Computed values

YB₂C(010) surface (space group Pbam), 3.4 Å thick film | hybrid DFT (HSE06) (remark: doubtful: it includes the strain energy of another functional's geometry) | surface energy σ: 2.59 J/m²
DyAgSi(101̄0) surface (space group P6̄2m), 6.0 Å thick film | MACE-MPA-0 (machine-learned potential) | surface energy σ: 1.40 J/m²
Fe₂Pd₈Au(110) surface (space group C2/m), 11.2 Å thick film | HSE12 (remark: doubtful: it includes the strain energy of another functional's geometry) | surface energy σ: 1.52 J/m²
IrCu₃(101̄0) surface (space group P6₃/mmc), 4.5 Å thick film | DFT (PBEsol) | surface energy σ: 1.74 J/m²